Calculated properties

According to HSE06 on r²SCAN geometries, an O atom (bonded to 1 In, 1 Ga and 2 Zn; 2.89 Å from the defect) at an O vacancy holding one H (charge +1; as H on metal; the missing O was bonded to 2 Ga and 1 Zn; nearest metals Ga at 1.7 Å, Zn at 1.8 Å, Ga at 2.1 Å, Zn at 3.6 Å and In at 3.6 Å) in a-InGaZnO4 (cooling rate 3 K/ps) (remark: such values missed their lab check; a learned potential made the glass; includes a lasting rearrangement of the glass) has a quadrupole coupling C_Q of ¹⁷O of -1.79 MHz.

According to r²SCAN+rVV10, EtOH adsorbed on α-cristobalite SiO2(101) with 4.9 single silanols per nm² (associative (non-dissociative) adsorption at 0.61 nm⁻²) has a shortest hydrogen bond (O-H···O, from the surface's H to the acceptor) of 1.72 Å, a largest change in C-O bond length on adsorption of 0.018 Å and a largest change in O-H bond length on adsorption of 0.017 Å.